First-principles data

compound	symmetry	system	theory	remark	result	expt.
hexagonal Ga1 In1 Se2	P63mc, no. 186	-	PBE+D3(BJ)	-	hole effective mass (harmonic mean over directions) 0.144 m0	-
bcc potassium metal (110)	-	11.2 Å slab	r²SCAN	-	work function Φ 2.42 eV	work function = 2.39 eV (single crystal, (110) face)
epsilon-tantalum mononitride (10-10)	P-62m, no. 189	10.5 Å slab	GGA-PBE	-	DOS near E_F (about ±0.2 eV) 0.415 states/eV per atom	-
GeBiSbSe4	-	Sn substituting for Sb in a sheet, 1 in 4	GGA-PBEsol	-	lattice parameter a 3.978 Å; thickness d from the bottommost to the topmost atom 10.38 Å; average distance from the dopant site to its 6 nearest neighbors 2.911 Å; per-atom area change ΔA/A_0 -0.559 %	-
rhombohedral chromium silicon tritelluride (CrSiTe3)	R-3, no. 148	isolated sheet, 1 monolayer	LDA	doubtful: it includes the strain energy of another functional's geometry	E_f -0.05 eV atom⁻¹	-
AlCu	P-6m2	-	GGA-PBE	-	DOS near E_F (about ±0.2 eV) 0.243 states/eV per atom; Fermi-surface average of v_F 8.279 10⁵ m/s	-
orthorhombic Hf1 N3 Ti1 Zr1	Imm2, no. 44	-	GGA-PBEsol	-	V/N 10.9 Å3/atom	-
rhombohedral Cd1 Mg1 Te2	R3m, no. 160	neutral antisite Mg on the Cd sublattice, 28-atom supercell, referenced to the pure elements	PET-OMat-S (machine-learned potential)	-	defect formation enthalpy ΔH_f -0.84 eV	-
hexagonal lanthanum oxysulphide (11-20)	-	6.0 Å slab	PBEsol+D3	-	electron affinity 1.46 eV	-
monoclinic Br2 Pt1 Sb2 Zr1	Pm, no. 6	-	GGA-PBE	doubtful: it includes the strain energy of another functional's geometry	E_f -0.55 eV atom⁻¹	-
monoclinic Cr1 Mo1 O9 W1	P2/m, no. 10	-	GGA-PBEsol	-	calculated density 4.634 g/cc; avg. NN distance r_NN 1.846 Å; lattice parameter a 7.174 Å; lattice constant b 3.753 Å; unit-cell parameter c 7.191 Å; β (conventional cell) 118.3 °	-
SrHfCO	R3m	(11-20) surface, 3.4 Å film	GGA-PBE	-	electron affinity 2.26 eV	-
Sc2In2AlGaN6	Cm	-	PET-MAD-S 1.6+D3(BJ) (machine-learned potential)	-	E_f -0.98 eV atom⁻¹	-
Sr2ZrTiO6	I4/m	(100) surface, 5.7 Å film	GGA-PBEsol	doubtful: it includes the strain energy of another functional's geometry	surface energy 1.10 J m⁻²	-
cubic cadmium(II) fluoride	-	-	LDA (VWN)	-	average electron effective mass 0.36 m0	electron mass = 0.4 m_e
tetragonal Fe1 Mn1 Ni2 (110)	P4/mmm, no. 123	5.6 Å slab	GGA-PBEsol	-	DOS near E_F (about ±0.2 eV) 0.843 states/eV per atom; spin polarisation near the Fermi level -52.45 %; maximum local spin moment 4.003 Bohr magnetons	-
PbSnSTe	R3m	(11-20) surface, 8.8 Å film	PBE0@PBE	-	calculated minimum direct energy gap 2.197 eV	-
In2GaAl3N6	P31m	Si substituting for Al, 1 in 9	GGA-PBE	-	calculated widest band gap in the vicinity of the Fermi level 1.278 eV; calculated gap between the highest occupied and lowest unoccupied levels 0.000 eV	-
Bh CoPt (11-20)	-	5.4 Å slab	GGA-PBEsol	-	work function Φ 5.05 eV	-
beta-gallia (100)	-	17.9 Å slab	LDA	-	E_vac − E_VBM 7.38 eV	-
monoclinic Hf1 O6 Ru1 Sr2	C2/m, no. 12	La on the Sr site, 1 in every 8 substituted	GGA-PBE	-	substitutional energy -1.33 eV	-
monoclinic C1 Si5	C2/m, no. 12	B on the Si site (site 1 of 3), 10% B-doped	GGA-PBE	-	lattice parameter a 6.105 Å; lattice constant b 10.68 Å; unit-cell parameter c 6.104 Å; mean nearest-neighbor distance d_NN of the dopant site 1.740 Å; ΔV/V (per-atom volumes) -8.090 %	-
tetragonal AGS (110)	-	8.0 Å slab	HSE06@PBE	-	calculated band gap E_g 2.87 eV	bulk AgGaS2 (chalcopyrite, I-42d): band gap = 2.55 eV
hexagonal C2 Ga1 V1	P63mc, no. 186	-	GGA-PBEsol	-	lattice parameter a 3.283 Å; unit-cell parameter c 10.43 Å; calculated density 4.936 g/cc; avg. NN distance r_NN 1.908 Å; minimum distance between any two atoms 1.815 Å	-